Computed values

MS1 run on NbIrCu4 [F-43m] finished: ΔH_f = -0.15 eV atom⁻¹
WC run on Hf2Al2C3 [#12] (remark: doubtful: it includes the strain energy of another functional's geometry) finished: ΔH_f = -0.43 eV atom⁻¹
PET-MAD-S 1.6 (machine-learned potential) run on Pb2BiSbTe5 [P1] finished: ΔH_f = -0.30 eV atom⁻¹
r2SCAN run on HfZr2Pt4As4 [Pm] finished: ΔH_f = -0.91 eV atom⁻¹
r2SCAN run on VPt5Ag2 [#139] finished: ΔH_f = -0.26 eV atom⁻¹
PET-MAD-S 1.6+D3(BJ) (machine-learned potential) run on C3BrN [#11] finished: ΔH_f = 0.68 eV atom⁻¹
MS2 run on Fr4Mg2Se3S [#8] (remark: doubtful: it includes the strain energy of another functional's geometry) finished: ΔH_f = -1.32 eV atom⁻¹
LAK run on Y6OsO12 [#148] (remark: doubtful: it includes the strain energy of another functional's geometry) finished: ΔH_f = -3.41 eV atom⁻¹
MACE-MPA-0 (machine-learned potential) run on Cr2Ir3Zn [P4/mmm] finished: ΔH_f = -0.21 eV atom⁻¹
HSE06 run on CrRu3 [Pmmn] finished: ΔH_f = 0.33 eV atom⁻¹
RPA@r2SCAN run on Hf3Se5Te [R3] finished: ΔH_f = -1.38 eV atom⁻¹
vdW-DF-C09 run on CaPdCuGa2 [#119] (remark: doubtful: it includes the strain energy of another functional's geometry) finished: ΔH_f = -0.49 eV atom⁻¹